DFT results

crystal & space group & system & method & ΔH_f [eV/atom] & measured \\
\hline
GaP & - & - & r2SCAN+rVV10 & -0.52 & formation enthalpy -102.5 kJ/mol, or -0.5312 eV/atom (zincblende, 300 K) \\
Bi16Sc15TaO48 & R3, #146 & - & DFT-r2SCAN & -2.51 & - \\
In2GeS & I-42d, #122 & - & DFT-r2SCAN & -0.35 & - \\
BaTa2O6 & P-31m, #162 & - & r2SCAN+rVV10 & -3.30 & - \\
AgSi29N40 & Pm, #6 & - & DFT-r2SCAN & -1.13 & - \\
Sr3Al2O6 & I4/mmm, #139 & - & DFT-r2SCAN & -3.18 & Sr3Al2O6 (Pa-3): formation enthalpy -3544.7 kJ/mol, or -3.3398 eV/atom (298 K) \\
YBi17Sc6O36 & P1, #1 & - & r2SCANh & -1.95 & - \\
K2CuNbSe4 & Fddd & - & r2SCAN+rVV10 & -1.09 & - \\
Y2AlSi2 & Immm, #71 & - & DFT-PBEsol & -0.80 & - \\
Ga3AlN4 & Pm, #6 & - & DFT (LDA) & -1.00 & - \\
Mg7NbBe8Si16P32 & I-4 & - & DFT-r2SCAN & -0.40 & - \\
Au3F8 & P21/c, #14 & - & r2SCAN+rVV10 & -1.14 & - \\
Sc2Pt & Pnma & - & DFT-r2SCAN & -1.05 & - \\
Sn4SI6 & C2/m, #12 & - & r2SCAN+rVV10 & -0.53 & - \\
ThCo3Si2 & P6/mmm, #191 & - & DFT-r2SCAN & -0.54 & - \\
SrCu2Ga3 & P6/mmm, #191 & - & r2SCAN+rVV10 & -0.34 & - \\
Pd2Sc2O7 & Fd-3m & no spin & DFT-HSE06 & -1.88 & - \\
Er4Cu5P7 & I-42m, #121 & - & DFT-r2SCAN & -0.93 & - \\
Sc6ReO12 & R-3, #148 & - & r2SCAN+rVV10 & -3.46 & - \\
Al2CS & I-42d, #122 & - & r2SCANh & -0.74 & - \\
BaFe2(PO4)2 & P21/c, #14 & - & r2SCAN+U & -2.51 & - \\
Y24Cu7RuO48 & P1, #1 & - & r2SCAN+U & -3.13 & - \\
Zr8TaSi7O32 & I-4, #82 & - & PBE0 & -3.18 & - \\
KSbS2 & C2/c, #15 & - & DFT-r2SCAN & -0.87 & - \\
Pd7Cu & Fm-3m, #225 & - & DFT-PBEsol & -0.04 & - \\
Ru3Ir5 & I-4m2 & - & DFT-r2SCAN & -0.04 & - \\
La2Pt7In12 & P-6, #174 & - & DFT-r2SCAN & -0.71 & - \\
pyrite-type ZnSe2 & Pa-3, #205 & - & r2SCAN+rVV10 & -0.44 & - \\
LiNb3O8 & P21/c, #14 & - & DFT-r2SCAN & -2.86 & - \\
MgCdGe2N4 & Pc & - & DFT-HSE06 & -0.31 & - \\
PbNb2O6 & C2/c & - & DFT-r2SCAN & -2.61 & - \\
TaPtTe5 & Cmcm & - & rev-vdW-DF2 & -0.33 & - \\